TASK gives a Si dangling bond (backed by three O) with added O near the interface of SiO2 on Si(110) (4.3 Å into the amorphous SiO2 from interface 2) (remark: one site in one model; shallow levels aren't counted; a lower structure may be missing) a stable charge across the gap of Si of -1 e.